Simulation summary

Tl2CuCdScTe4 (space group Cm, no. 8) by perturbation theory (r2SCAN) → high-frequency dielectric constant ε∞ used in the AMSET calculation 10.8
K8Al2O7 (space group P21/c) by HSE06 → calculated Eg (direct) 3.78 eV
LiNiPO4 (space group Pnma) by r2SCAN+U → enthalpy of formation -2.26 eV/atom
DyTa3S6 (space group P6322, no. 182) by r2SCAN → enthalpy of formation -1.58 eV/atom
ZnBeSe2 (space group P-4m2, no. 115), temperature: 300, grain: 20 by Boltzmann equation in r2SCAN+rVV10 → BTE-calculated mean phonon thermal conductivity κph at 300 K using the r²SCAN functional 23.41 W/(m·K), lattice thermal conductivity along the least conductive direction at 300 K (BTE, r2SCAN) 19.05 W/(m·K), r2SCAN Boltzmann-transport lattice thermal conductivity anisotropy (highest/lowest direction) at 300 K 1.34, average phonon linewidth-to-frequency ratio at 300 K from the Boltzmann transport equation with r2SCAN 0.50 %, fractional contribution of intermode tunnelling to κph at T = 300 K from the phonon Boltzmann equation in r2SCAN 0.00 %, r²SCAN+rVV10 κl,avg at T = 300 K and grain size d = 20 nm 5.2 W/(m·K)
(NOF2)(BF4) (space group P1) by r2SCAN+rVV10 → elastic shear modulus 8 GPa, Young modulus 21 GPa
Sb4BO6(BO3) (space group P21, no. 4) by HSE06 → net spin moment 0.00 μB per atom
K2MgGeO4 (space group Pca21, no. 29) by HSE06 → net spin moment 0.00 μB per atom
Sc3Au3SnGe2 (space group P3m1, no. 156), (01-12)-oriented surface by r2SCAN (remark: may be polar) → surface energy σ 1.51 J m⁻²
Fe4GeSi3 (space group Im-3m) by PBEsol → mass per unit volume 7.47 g/cm³, energy relative to competing phases 61 meV atom⁻¹, Fermi-level density of states 0.20 per eV per atom
Bi3Os2ReO11 (space group Pnnn, no. 48), (100)-oriented surface by r2SCAN → surface energy σ 1.00 J m⁻²
ordered W0.5Mo0.5SeS (space group P-6m2, no. 187), (10-13)-oriented surface by r2SCAN+rVV10 (remark: may be polar) → surface energy σ 1.24 J m⁻²
ScPtBi (space group F-43m) by r2SCAN → enthalpy of formation -1.06 eV/atom
Ag2MgGeTe4 (space group I-42m, no. 121), temperature: 900, bands: hse06, doping: 19 by Boltzmann transport at a constant relaxation time (r2SCAN's bands fitted to HSE06's, with spin-orbit coupling) → Seebeck coefficient at 900 K and a hole concentration of 10¹⁹ cm⁻³ in the constant relaxation time approximation 416 μV/K, transport effective mass at a hole density of 10¹⁹ cm⁻³ and 900 K 0.68 m_0, p-type complexity factor Nv*K* at 900 K and p = 10¹⁹ cm⁻³ 1.6, p-type power factor maximised over carrier concentration at 900 K for a 10 fs scattering time 40.6 μW/(cm K²), maximum p-type power factor along the best axis at 900 K (τ = 10 fs) 50.1 μW/(cm K²), thermoelectric power factor (PF) anisotropy ratio, best/worst axis, with hole doping optimised for the best axis (T = 900 K) 2.2
MnSc2N2 (space group I4/mmm, no. 139) by r2SCAN → enthalpy of formation -1.63 eV/atom
AgIn2AlTe4 (space group P3m1, no. 156) by r2SCAN → net spin moment 0.00 μB per atom
Sc3Os3Ge2Si (space group P-62m, no. 189) by r2SCAN, with independent particles → optical constant k of the film at 365 nm 2.82, refractive index n of the film at 365 nm 3.83
ordered Cs0.5Rb1.5SeHI (space group R-3m, no. 166) by HSE06 → calculated Eg (direct) 4.08 eV, calculated SOC-corrected band gap 3.92 eV
sodium niobium oxide (phase Q) by r2SCAN → net spin moment 0.00 μB per atom
TiW18O38 (space group P3, no. 143), temperature: 300, grain: 50 by r2SCAN+U → lattice thermal conductivity along the most conductive direction at 300 K (BTE, r2SCAN+U) 16.75 W/(m·K), average κL at 300 K without isotope scattering (r2SCAN+U, phonon BTE) 16.68 W/(m·K), four-phonon scattering fraction for heat-carrying modes at 300 K from the Boltzmann transport equation with r2SCAN+U 1.3 %, MFP above which phonons contribute half of κL at 300 K from the Boltzmann transport equation with r²SCAN+U 236.2 nm, a-axis lattice thermal conductivity κ_lat at 300 K (r2SCAN+U, phonon BTE) 16.75 W/(m·K), b-axis κL at 300 K from the phonon BTE with r2SCAN+U 16.75 W/(m·K)
ZrSb4O8 (space group P-4b2, no. 117) by Meep, on r2SCAN+rVV10 with the gap of HSE06 → WGP ER (λ = 193 nm) 52.9 dB, pass-axis transmittance of the wire grid at 193 nm 27 %
Cd2GeTe4 (space group I-4, no. 82), temperature: 600, bands: hse06, carriers: electrons, doping: 19 by strained cells' stresses (r2SCAN+rVV10) → longitudinal elastic constant supplied to AMSET 53 GPa
In5Ga2N7 (space group P31, no. 144), temperature: 300 by Boltzmann equation in r2SCAN → BTE-calculated mean phonon thermal conductivity κph at 300 K using the r²SCAN functional 38.65 W/(m·K), lattice thermal conductivity along the least conductive direction at 300 K (BTE, r2SCAN) 38.41 W/(m·K), r2SCAN Boltzmann-transport lattice thermal conductivity anisotropy (highest/lowest direction) at 300 K 1.02, average phonon linewidth-to-frequency ratio at 300 K from the Boltzmann transport equation with r2SCAN 0.28 %, fractional contribution of intermode tunnelling to κph at T = 300 K from the phonon Boltzmann equation in r2SCAN 0.61 %
Nb8CuCd (space group P4mm, no. 99), spin-orbit: if heavy by r2SCAN → r2SCAN logarithmically averaged phonon energy ħω_log, with the spin-orbit coupling correction if any 13.6 meV, clean-limit λL (r2SCAN, SOC-corrected where applicable) 50 nm, clean-limit coherence length 45 nm, superconducting gap variation across the Fermi surface (r2SCAN, SOC-corrected where applicable) 42 %, electron–phonon coupling constant times mean square phonon energy (r2SCAN, including any spin–orbit correction) 261 meV²